Calculated properties

Boltzmann equation in r2SCAN, with Ag's mass set to 23 gives AgAsO3 [#148] (temperature: 300, mass of: Ag, mass: 23.0) an average lattice thermal conductivity at 300 K (BTE, r2SCAN) with the atomic mass of one element changed of 5.06 W m-1 K-1, a lattice thermal conductivity along the most conductive direction at 300 K (BTE, r2SCAN, atomic mass of one element changed) of 6.42 W m-1 K-1, a smallest principal component of the lattice thermal conductivity tensor at 300 K from the Boltzmann transport equation with r²SCAN and a modified mass for one element of 2.34 W m-1 K-1, a ratio of maximum to minimum directional lattice thermal conductivity at 300 K from the Boltzmann transport equation with r2SCAN and an altered atomic mass for one element of 2.75, a mean phonon thermal conductivity of the isotopically pure crystal at 300 K from the Boltzmann transport equation in r2SCAN, with the mass of one element altered of 5.06 W m-1 K-1 and an average frequency-normalised phonon broadening at 300 K from Boltzmann transport in r2SCAN with a modified mass for one element of 3.46 %.
r2SCAN gives CdZn3S4 [P-43m] a phonon thermal conductivity κph in the direction where it is highest, from the Boltzmann equation with r2SCAN at 300 K of 14.97 W m-1 K-1.
r2SCAN predicts that the (001) surface of Sc2V3O8 [C2/m] has a surface formation energy of 0.91 J/m².
r2SCAN+rVV10 gives BeNaAs [#194] a shear elastic modulus of 39 GPa and a Young's modulus of 92 GPa.